Calculated properties

CsRbH2Br3Cl in No. 5 by RPA@r2SCAN → formation energy per atom -1.27 eV/atom
BaCaIrGa in R3m by r²SCAN → formation energy per atom -0.49 eV/atom
Sr4CaS5 in I4/mmm by mBEEF → m_h* (harmonic average over directions) 0.621 m0
RhCuSe4 in No. 10, (100) facet, 4.8 Å thick film by PBEsol+DMFT → largest long-lived d-shell local moment in the paramagnetic state 0.030 μ_B, instantaneous d-shell moment (maximum over sites) 1.234 μ_B, quasiparticle mass renormalization 1.023
Fe2P-type Pt2Ge in P-62m by vdW-DF2 → formation energy per atom -0.20 eV/atom
Cd5InHg2Zn4S12 in Cm, close pair by PBEsol (remark: doubtful) → E_int of the pair (< 0 for attraction) 0.178 eV
Ag5Al3 in No. 12, (100) facet, 4.6 Å thick film by PBEsol → γ_surf 1.05 J m⁻²
Pb2Cd2SnSe5 in No. 12, H_i^{0} defect, periodic cell with 30 atoms by HSE06 → theoretical max. energy gap near E_F 0.569 eV, theoretical occupied-unoccupied gap 0.000 eV
NaLi4NBr2 in R-3m, neutral Na vacancy, 32-atom cell by SCAN (remark: doubtful: the moment doesn't fit the electron count, so bands are partly filled on this k-mesh) → total spin magnetic moment of the cell 0.778 μ_B, largest on-site spin moment 0.158 μ_B
NbW3S7Se in No. 8, As_S defect (site 4 of 7), substituted fraction x = 1/14 by HSE06+D3(BJ) (remark: doubtful: it includes the strain energy of another functional's geometry) → substitution energy E_sub 2.44 eV
Mn2Fe3Pt2Ni3 in No. 99, (110) facet, 5.5 Å thick film by PBEsol (remark: not the ground state) → γ_surf 2.31 J m⁻²
CuAl2Se3I in No. 8, (010) facet, 5.8 Å thick film by r2SCAN+D3(BJ)-ATM → theoretical lowest direct band-gap energy E_dir 0.613 eV
Al2Te2ClI in Cm, Ti substituting for Al (next to 1 Cl), 1 in 12 by LDA (remark: doubtful: it includes the strain energy of another functional's geometry) → substitution energy E_sub 0.35 eV
BaInP in No. 62 by PET-OMat-S (machine-learned potential) → bulk modulus B_0 38 GPa
LiZr2N3 in No. 164 by GW (G0W0 from PBEsol) → theoretical VBM–CBM gap 2.48 eV
IrPdZnSn in No. 119, Zn_Ir^{0} defect, 32-atom supercell, referenced to the pure elements by PBEsol → defect formation energy 1.05 eV
ordered Zr0.5Ti1.5VC3 in No. 12 by MACE-MPA-0 (machine-learned potential) → bulk modulus B_0 268 GPa
BP in No. 194 by GW (G0W0 from HSE06) → theoretical VBM–CBM gap 1.31 eV; vs experiment: BP (F-43m): band gap 2.0 eV (298 K)
BaScAsO5 in C2/c, neutral Sc vacancy, 32-atom cell by PBEsol+SOC → total spin magnetic moment of the cell 2.999 μ_B, largest on-site spin moment 0.679 μ_B, largest magnitude of the atomic orbital moment μ_L 0.007 μ_B
Ta2Ru3Rh3 in Pm by rVV10 → density of electronic states g(E) within roughly 0.4 eV on either side of the Fermi level 0.981 states/eV per atom, excess enthalpy over a mechanical mixture of P63/mmc TaRh3 and P63/mmc TaRu3 -2.235 meV per atom
La2NiGa8 in Cmmm by LDA → density of electronic states g(E) within roughly 0.4 eV on either side of the Fermi level 0.399 states/eV per atom
VNbO4 in No. 35 by BEEF-vdW → density of electronic states g(E) within roughly 0.2 eV on either side of the Fermi level 0.512 states/eV per atom, electron spin polarization in an energy window around E_F 81.19 %, largest on-site spin moment 1.527 μ_B
AgZnPO4 in No. 82, (100) facet, 10.2 Å thick film by r²SCAN → theoretical lowest direct band-gap energy E_dir 2.543 eV
PtTeSe4 in No. 2, ultrathin sheet, 3-layer-thick film by TM → EA 4.78 eV